Simulation summary

Au2Zn2Al, (010) film, about 14 Å thick (on the ordered crystal's own axes), with Cu for the outermost Au / WC (remark: doubtful: the cells may differ in a second way, such as a distortion that only some of them made, so their differences needn't come from the stated change) / density of states within about 0.2 eV of the Fermi energy 0.308 states/eV per atom
ScRhPtSn in I-4m2, (100) surface plane, film thickness 6.3 Å / HSE06 hybrid DFT / density of states within about 0.2 eV of the Fermi energy 0.472 states/eV per atom
Y3RhGa3Sn2 in P-62m, (10-10) surface, 12.4 Å film / N12 / density of states within about 0.2 eV of the Fermi energy 0.483 states/eV per atom
Mn3Sn, (10-10)-oriented slab, about 9 Å thick, with platinum in place of the outermost tin / DFT (PBEsol) (remark: doubtful) / density of states within about 0.2 eV of the Fermi energy 1.152 states/eV per atom / spin polarisation in the vicinity of the Fermi level 7.02 % / largest atomic spin magnetic moment 3.051 μB
SrRuGa, (101) film, about 8 Å thick (on the ordered crystal's own axes), with Sn for the outermost Ga / r2SCAN meta-GGA / density of states within about 0.2 eV of the Fermi energy 0.766 states/eV per atom
ZrSnTe4 in P2/m, sheet, 1 layer / rVV10 (remark: doubtful) / density of states within about 0.2 eV of the Fermi energy 0.393 states/eV per atom
CaMgAuIn, (110)-oriented slab, slab thickness of about 12 Å, indexed in the ordered cell, In atoms nearest the surface replaced with Cd / DFT (PBEsol) (remark: doubtful) / density of states within about 0.2 eV of the Fermi energy 0.596 states/eV per atom
NpAu2Si2 in I4/mmm, (100) surface, 4.2 Å film / DFT-LDA / density of states within about 0.2 eV of the Fermi energy 2.368 states/eV per atom / spin polarisation in the vicinity of the Fermi level 86.17 % / largest atomic spin magnetic moment 3.657 μB
NiSnSb2 in P3m1, (11-20) surface plane, film thickness 8.2 Å / BLYP / density of states within about 0.2 eV of the Fermi energy 0.554 states/eV per atom
Zr2TaMoC4 in R3m, (11-20) surface plane, film thickness 4.8 Å / HSE06 hybrid DFT / density of states within about 0.2 eV of the Fermi energy 0.205 states/eV per atom
Sc3Ir2In3 in P-62m, (10-10) surface plane, film thickness 6.4 Å / HSE06 hybrid DFT / density of states within about 0.2 eV of the Fermi energy 0.572 states/eV per atom
Rh2Ge, (100)-oriented slab, about 11 Å thick, with iridium in place of the outermost rhodium / HSEsol / density of states within about 0.2 eV of the Fermi energy 0.501 states/eV per atom
Ti2MoAu in Fm-3m, (110) surface, 6.7 Å film / optB88-vdW / density of states within about 0.2 eV of the Fermi energy 1.017 states/eV per atom
C54-TiSi2 / rMS-RPBEl / density of states within about 0.2 eV of the Fermi energy 0.354 states/eV per atom
AgCuSn in F-43m / HSE06 hybrid DFT / density of states within about 0.2 eV of the Fermi energy 0.305 states/eV per atom / mean magnitude of the group velocity on the Fermi surface 13.68 10⁵ m/s
Nb3Ru4Al in P4/mmm, (110) surface plane, film thickness 8.7 Å / HISS (remark: doubtful) / density of states within about 0.2 eV of the Fermi energy 0.358 states/eV per atom
SrInP in P4/nmm, (110) surface plane, film thickness 9.1 Å / r2SCAN meta-GGA (remark: doubtful) / density of states within about 0.2 eV of the Fermi energy 0.230 states/eV per atom
W5Mo in C2/m, (110) surface, 6.0 Å film / r2SCAN meta-GGA / density of states within about 0.2 eV of the Fermi energy 0.983 states/eV per atom
SrIrRh2Ga4 in R-3m / vdW-DF3-opt1 / density of states within about 0.2 eV of the Fermi energy 0.405 states/eV per atom
Ru2Ni2Cu3 in R3m, (11-20) surface, 5.1 Å film / DFT (PBEsol) / density of states within about 0.2 eV of the Fermi energy 1.434 states/eV per atom
Pd5Cu4 in I4/mmm, (101) surface plane, film thickness 6.7 Å / WC / density of states within about 0.2 eV of the Fermi energy 0.932 states/eV per atom
PdTa2Te6 in C2/m / r2SCAN meta-GGA / density of states within about 0.2 eV of the Fermi energy 0.245 states/eV per atom
SrCa2Ga2 in P4/mbm, (101) surface plane, film thickness 7.7 Å / DFT (PBEsol) (remark: doubtful) / density of states within about 0.2 eV of the Fermi energy 0.732 states/eV per atom
Mg2ScPd in F-43m, (110) surface, 4.7 Å film / r2SCAN meta-GGA / density of states within about 0.2 eV of the Fermi energy 1.046 states/eV per atom